tetragonal ZrIn<sub>3</sub> [I4/mmm] by r²SCAN → formation energy -0.34 eV/atom
orthorhombic BaAl<sub>4</sub>S<sub>7</sub> [Cmm2] by a fit to the RPA's screening (on r2SCAN's bands) → inverse range of the screening 1.25 Å⁻¹
monoclinic Mg<sub>4</sub>Mn<sub>5</sub>(AsO<sub>4</sub>)<sub>6</sub> [C2] by r2SCAN+U → volume 11.8 Å³/atom
hexagonal Na<sub>3</sub>As (sodium arsenide) [P6<sub>3</sub>cm] by evGW0 from r2SCAN → least direct gap by evGW0 1.22 eV
orthorhombic Ra<sub>5</sub>Mn<sub>2</sub>O<sub>9</sub> [Imm2] by r2SCAN+U → volume 17.3 Å³/atom
hexagonal Fe(OH)<sub>3</sub> (ferric hydroxide) [P6<sub>3</sub>] by r2SCAN+rVV10 → volume 7.3 Å³/atom
triclinic CrNbOF<sub>5</sub> [P1] by r2SCAN+rVV10 → density 4.15 g/cm³, energy above competing phases 41 meV/atom, cohesive energy 5.33 eV/atom
monoclinic Ba<sub>3</sub>SiO<sub>2</sub> [Pm] by r²SCAN → calculated band gap 0.70 eV
Y3Pt4Si4 [Immm] by r²SCAN → formation energy -1.22 eV/atom
SrMnO2 [C2/m] by r2SCAN+U → largest atomic moment 4.06 μB, magnetisation 0.00 T, lead of parallel spins over the best other order -84.2 meV per magnetic atom
PtAuF6 [C2/c], element: Au by PBEsol+U+V → mean U by linear response 5.27 eV, mean V to the ligands by linear response 0.88 eV, d share of the valence-band top by PBEsol+U+V 27 %
orthorhombic Ta<sub>3</sub>Fe<sub>2</sub>OsSb<sub>3</sub> [Imm2] by GGA-PBE → formation energy -0.25 eV/atom